1. (CH₃)₂NNH₂ adsorbed on Ir(111) already carrying 7.8 NH adsorbates per square nanometre, in-plane cell area 1.03 nm²: r²SCAN+rVV10//rev-vdW-DF2 (remark: the same calculation in rev-vdW-DF2 missed its lab check on clean surfaces; the layer has a lower arrangement that the search missed; it binds differently on the clean surface) shift in adsorption energy vs. the clean surface (positive if weaker) 1.33 eV
2. Rh(acac)(cod) adsorbed on Rh(211) precovered with 11.2 B per nm², 1.78 nm² cell, acac: acetylacetonate, cod: 1,5-cyclooctadiene: r²SCAN+rVV10//rev-vdW-DF2 (remark: the same calculation in rev-vdW-DF2 missed its lab check on clean surfaces; the surface itself rearranges; the clean surface was searched harder than the layer; the slab's lower magnetic state isn't used; it binds differently on the clean surface) shift in adsorption energy vs. the clean surface (positive if weaker) 0.69 eV
3. CH₃OH adsorbed on Ru(0001) precovered with 1.3 dmpd per nm², 1.59 nm² cell, dmpd: 2,4-dimethylpentadienyl: optB88-vdW//rev-vdW-DF2 (remark: the same calculation in rev-vdW-DF2 missed its lab check on clean surfaces; the clean surface's cell may differ in width) shift in adsorption energy vs. the clean surface (positive if weaker) 0.13 eV
4. HCO on Mo(321) with preadsorbed ethylbenzene (1.2 molecules/nm²), 1.67 nm² cell, PhEt: ethylbenzene: r²SCAN+rVV10//rev-vdW-DF2 (remark: the same calculation in rev-vdW-DF2 missed its lab check on clean surfaces; the clean surface's cell may differ in width) shift in adsorption energy vs. the clean surface (positive if weaker) 0.03 eV
5. SiI2 adsorbed on Si-terminated Mo3Si(110) precovered with 14.8 N per nm², 1.35 nm² cell: rev-vdW-DF2 (remark: this method missed its lab check on clean surfaces; the surface itself rearranges; the layer rearranges into a lower form than its reference; an adsorbed state may be short-lived; the layer has a lower arrangement that the search missed; may include a further rebuilding of the surface) shift in adsorption energy vs. the clean surface (positive if weaker) 2.30 eV
6. adsorbed SiH₃N(CH₃)₂ on the mixed Ru/Si-terminated (110) surface of CsCl-type RuSi with a precoverage of 7.2 Cl atoms per nm², in-plane cell area 0.97 nm²: RPBE//rev-vdW-DF2 (remark: the same calculation in rev-vdW-DF2 missed its lab check on clean surfaces; the surface itself rearranges; the layer rearranges into a higher form than its reference, and a lower one may exist; it may split as it lands) shift in adsorption energy vs. the clean surface (positive if weaker) 1.15 eV
7. adsorbed SiH₃Cl on NiSi(111) (mixed Ni/Si termination, Ni precoverage 7.8 nm⁻²), in-plane cell area 1.16 nm²: rev-vdW-DF2 (remark: this method missed its lab check on clean surfaces; an adsorbed state may be short-lived; it may split as it lands; it binds differently on the clean surface) shift in adsorption energy vs. the clean surface (positive if weaker) -1.15 eV